formula	symmetry	functional	remark	result
CaMg3C8	Immm	DFT-PBEsol	-	directional harmonic mean hole mass ⟨1/m_h*⟩⁻¹ 1.335 mₑ; maximum zone-centre phonon frequency ω_max of the modelled cell 1963 cm⁻¹
ZrSi4C5	P3m1	optB88-vdW	-	directional harmonic mean hole mass ⟨1/m_h*⟩⁻¹ 0.539 mₑ
In6AlP5As2	R3m	DFT-PBEsol	-	directional harmonic mean hole mass ⟨1/m_h*⟩⁻¹ 0.130 mₑ; G_VRH 32.11 GPa; Young's modulus (Voigt–Reuss–Hill average) 82.83 GPa; elastic constant C11 115.3 GPa; elastic constant C12 44.31 GPa
BiSAt	P2_1/m	r²SCAN+rVV10	-	directional harmonic mean hole mass ⟨1/m_h*⟩⁻¹ 0.823 mₑ
ScSiSe3	R-3	LDA+SOC	-	directional harmonic mean hole mass ⟨1/m_h*⟩⁻¹ 0.431 mₑ
Li2AgPO4	I-42m	DFT-r2SCAN	doubtful	directional harmonic mean hole mass ⟨1/m_h*⟩⁻¹ 1.570 mₑ
Y2SSe2	Immm	DFT (LDA)	-	directional harmonic mean hole mass ⟨1/m_h*⟩⁻¹ 0.371 mₑ; G_VRH 27.62 GPa; Young's modulus (Voigt–Reuss–Hill average) 70.20 GPa; Poisson's ratio from the Hill-averaged bulk and shear moduli 0.271; longitudinal sound velocity v_l (polycrystalline) 4.319 km/s
ordered ScOCl0.5Br0.5	P4mm	DFT-r2SCAN	doubtful	directional harmonic mean hole mass ⟨1/m_h*⟩⁻¹ 0.981 mₑ
ordered In0.6Al0.4P0.4As0.6	R3m	DFT-r2SCAN	-	directional harmonic mean hole mass ⟨1/m_h*⟩⁻¹ 0.191 mₑ
Ga2AlB2P5	Cm	MS-PBEl	-	directional harmonic mean hole mass ⟨1/m_h*⟩⁻¹ 0.395 mₑ
ordered AgBr0.75I0.25	I-42m	DFT-PBEsol	-	directional harmonic mean hole mass ⟨1/m_h*⟩⁻¹ 0.438 mₑ; G_VRH 4.54 GPa; Young's modulus (Voigt–Reuss–Hill average) 13.06 GPa; elastic constant C11 38.76 GPa; elastic constant C12 34.25 GPa; elastic constant C13 34.19 GPa
Li2HgI4	P-42m	DFT-r2SCAN	-	directional harmonic mean hole mass ⟨1/m_h*⟩⁻¹ 0.662 mₑ
BaPb3O4	I4mm	HLE16	-	directional harmonic mean hole mass ⟨1/m_h*⟩⁻¹ 3.273 mₑ
AlIn2AuO6	P-1	DFT-HSE06	doubtful	directional harmonic mean hole mass ⟨1/m_h*⟩⁻¹ 1.790 mₑ
CuAl2Se3Cl	Cm	DFT (LDA)	doubtful	directional harmonic mean hole mass ⟨1/m_h*⟩⁻¹ 0.783 mₑ
NaLiPd3O4	Imm2	DFT-r2SCAN	-	directional harmonic mean hole mass ⟨1/m_h*⟩⁻¹ 0.693 mₑ; maximum zone-centre phonon frequency ω_max of the modelled cell 595.0 cm⁻¹